DFT results

compound	symmetry	functional	formation energy [eV/atom]
LaRe3O12	P63/m	r²SCAN+rVV10	-2.2
monoclinic HfAu<sub>9</sub>	#12	DFT-r2SCAN	-0.2
orthorhombic Ge<sub>7</sub>V<sub>3</sub>O<sub>20</sub>	#65	r²SCAN+U	-2.1
Ga3HfSe3S2	P3m1	DFT-r2SCAN	-1.1
monoclinic InNbMoO<sub>7</sub>	#11	r²SCAN+rVV10	-2.3
Mg3BeAl4Si4C9	Cmcm	DFT-r2SCAN	-0.2
cubic Ca<sub>15</sub>ZnO<sub>16</sub>	#216	r²SCAN0	-2.6
monoclinic Rb<sub>2</sub>Lu<sub>2</sub>Ti<sub>3</sub>O<sub>10</sub>	#7	DFT-r2SCAN	-3.3
orthorhombic ZrAs<sub>2</sub> (zirconium diarsenide)	#62	DFT-r2SCAN	-1.0
rhombohedral Zn<sub>4</sub>Be<sub>12</sub>PoSe<sub>15</sub>	#160	r²SCANh	-0.9
Hf3Pb2C2	P-3m1	DFT-r2SCAN	-0.7
orthorhombic HfNi<sub>2</sub>Pt	#63	DFT-r2SCAN	-0.7